[transition-state theory on r²SCAN+rVV10] amorphous Al2O3 with 7.2 OH per 100 Å² of surface, reaction O-H* + MoO2Br2 → O-MoO2Br* + HBr at a full inhibitor layer of bis(dimethylamino)dimethylsilane (bound by SiMe2(NMe2)2 + H* → SiC4H12N* + C2H7N; 1.8 per nm²), less one molecule per cell,, 1.11 nm² cell, gas at 10 Pa (remark: not checked against measurements; one patch of a glass that a learned potential made; the slab has a lower form; with estimated vibrations): log10 of the rate coefficient for desorption of the gaseous product in s⁻¹ at 400 °C = 12.4, lg of the reactive collision probability at the surface at 400 °C = -0.1
[PBE0-D3(BJ)//ωB97X-D3(BJ)] gas-phase dipolar dissociation e⁻ + Al(PH3) → PH3⁺ + Al⁻ + e⁻ (remark: not checked against measurements): E_th (thermochemical, 0 K) = 9.67 eV
[r²SCAN+rVV10] polar Pca2₁ phase of HfO2 with 6.25 cat.% Ce, (111) film at -2% biaxial strain, one quasi-random Hf30Ce2O64 cell, uniform polarization reversal with oxygen crossing the cation planes, through Pbcm: average volume per cation in the transition-state structure = 32.30 Å^3, calculated energy band gap (at the transition state) = 2.4 eV
[DFT (r2SCAN)] a-InGaZnO4 at a low density of 5.53 g/cm³, O atom (bonded to 2 Ga and 1 Zn; 2.49 Å from the defect) at an O vacancy (charge +2; the missing O was bonded to 2 Ga and 2 Zn; nearest metals Zn at 2.1 Å, Ga at 2.3 Å, Ga at 2.4 Å, Zn at 2.4 Å and Ga at 2.9 Å) (remark: such values missed their lab check; a learned potential made the glass): ¹⁷O quadrupolar coupling constant C_Q = 5.80 MHz, asymmetry parameter η of the electric field gradient tensor = 0.38
[DFT-PBEsol] B4 zinc monoxide, In in an interstitial position, in the lowest form on its migration path (remark: depends on the cell's size; not checked against measurements): lowest principal elastic dipole moment at charge +3 and E_F = E_v (positive sign: defect expands the lattice) = 21.0 eV, intermediate principal component of the defect elastic dipole in charge state +3, Fermi energy at the valence-band maximum, positive for a defect that expands the host = 25.1 eV, P_max(q = +3, E_F = E_VBM), largest eigenvalue of the elastic dipole tensor (positive = expansion) = 27.0 eV
[optB88-vdW//r²SCAN+rVV10] Cu2O(100) with 5.6 bridging OH/nm² (model of native copper oxide), reaction [C5H7O2]* + Ru(tmm)(CO)3 → [C5H7O2]Ru(tmm)(CO)2* + CO (Ru(tmm)(CO)3 = tricarbonyl(trimethylenemethane)ruthenium) at a full inhibitor layer of acetylacetone (enol) (bound by Hacac + OH* → C5H7O2* + H2O; 2.8 per nm²), less one molecule per cell,, 1.43 nm² cell (remark: not checked against measurements): energy of the adsorbed products relative to the separated reactants = 0.83 eV
[ωB97M-V//ωB97X-D3(BJ)] the gas-phase dissociation Cu(OEt)⁻ → Cu⁻ + OEt (remark: not checked against measurements; a structure keeps a stray imaginary mode): dissociation energy D_0 = 2.39 eV
[DFT-PBEsol] AuCd-type MoPt (remark: not checked against measurements): A_FS (sum of spin-up and spin-down) = 33.2 Å⁻², average carrier speed at the Fermi level = 4.91 ×10⁵ m/s, g(E_F), electronic density of states per atom at the Fermi level = 0.849 states/(eV atom)
[rev-vdW-DF2 on r²SCAN+rVV10 geometries] Si2N2O (amorphous), reaction Si-N + HF → Si-F + H-N of one molecule with one Si-N bond, at one 1.73 Å bond picked for a low transition state, with the attacked Si bonded to 3 O and 1 N, and the leaving N to 3 Si at angles of 116° and 123° to the bond (remark: the same calculation in r2SCAN+rVV10 missed its lab check on reaction energies; a learned potential made the glass; the attacked bond doesn't fully break): ΔE_rxn (vs. free molecule + empty glass, negative = favourable) = -0.39 eV
[transition-state theory on rev-vdW-DF2//r²SCAN+rVV10] F-terminated α-cristobalite SiO2(101) (4.9 F nm⁻²), etch step (*O)SiF3 + HF(g) → *OH + SiF4(g) (HF breaking the last Si-O back bond; once the site has reacted with 2 HF), 1.63 nm² cell (remark: r2SCAN+rVV10 missed its lab check on barriers): log₁₀ of the barrier-crossing rate (s⁻¹ per free site) from the gas phase at 25 °C and 1 Torr = -12.2, log₁₀ of the barrier-crossing rate (s⁻¹ per free site) from the gas phase at 250 °C and 1 Torr = -6.1, log₁₀ of the barrier-crossing rate (s⁻¹ per free site) from the gas phase at 600 °C and 1 Torr = -2.8, log10 of the forward rate constant (s⁻¹) at 25 °C, starting from the adsorbed reactant = -7.1, log10 of the forward rate constant (s⁻¹) at 250 °C, starting from the adsorbed reactant = 1.0, log10 of the forward rate constant (s⁻¹) at 600 °C, starting from the adsorbed reactant = 5.3
[detailed balance with unit sticking on r²SCAN+rVV10//rev-vdW-DF2] CH3CCH adsorbate on Ru/Si-terminated RuSi(110) in the CsCl structure (remark: the same calculation in rev-vdW-DF2 missed its lab check on binding energies): log10 of the thermal desorption rate constant k_des in s⁻¹ at 200 °C = -1.9, log10 of the thermal desorption rate constant k_des in s⁻¹ at 300 °C = 1.5, log10 of the thermal desorption rate constant k_des in s⁻¹ at 400 °C = 3.8
[rev-vdW-DF2] the reaction SiCl3* → SiCl2* + Cl* on Rh(211) (remark: this method missed its lab check; no saddle was found on the path): ΔE_max of the proposed path vs. adsorbed reactant = 0.09 eV
[ωB97M-V/C-PCM//B3LYP-D4 with no outer waters] ligand-exchange reaction [Cu(NH3)(H2O)2]⁺ + NH3 → [Cu(NH3)2]⁺ + 2 H2O in aqueous solution (remark: the same calculation in ωB97M-V/SMD missed its lab check): log10 of the stability constant at 25 °C = 7.4
[r²SCAN+rVV10] a free-standing (100) film of 8 cation layers cut from tetragonal (P42/nmc) HfO2, indexed on a 3.6 × 3.6 × 5.2 Å cell, at +1.5% biaxial strain, bare (remark: not checked against measurements; the film left that phase as it relaxed, and what it became depends on the search; the k-mesh can miss a band edge): energy from the valence band maximum to the vacuum level (average of both surfaces) = 6.05 eV, E_vac − E_CBM averaged over both faces = 1.68 eV, calculated energy band gap (counting any surface states) = 4.4 eV
[TASK on r²SCAN+rVV10 geometries] a shorted capacitor of tetragonal (P4mm) PbTiO3 (001) between Pd(001) electrodes, 16 cation planes thick, ending in TiO2 below and PbO above, fcc Pd strained to fit the film, abrupt single-domain model, at the bottom electrode (remark: the same calculation in r2SCAN+rVV10 missed its lab check; carriers spilled into the film in r2SCAN+rVV10, so barriers and fields reflect a pinned band edge, not the interface; includes any change in the interface's bonding): ferroelectric modulation of the electron barrier height (polarisation away from minus towards the electrode) = 1.34 eV
[DFT (r2SCAN)] amorphous InGaZnO_x (In/Ga/Zn molar ratio 3/1/2), In atom (neighbours O at 2.08, 2.12, 2.15, 2.16 and 2.24 Å; nearest metal Zn at 3.17 Å; 2.75 Å from the defect) at interstitial H (charge 0; as H on metal; nearest metals Zn at 1.8 Å, In at 2.3 Å, In at 2.8 Å, Zn at 3.0 Å and Ga at 3.1 Å) (remark: a learned potential made the glass; the structure isn't a minimum in HSE06; this form is never the stable one in HSE06): s-orbital spin population in the atom's PAW sphere = -0.003 electrons, p-orbital spin population in the atom's PAW sphere = -0.003 electrons, d spin density integrated over the atom's PAW sphere = -0.001 electrons